At the SevenNet-0+D3(BJ) (machine-learned potential) level, Cs₃F₂I (P3̄m1, trigonal) shows an E_form of -2.38 eV/atom.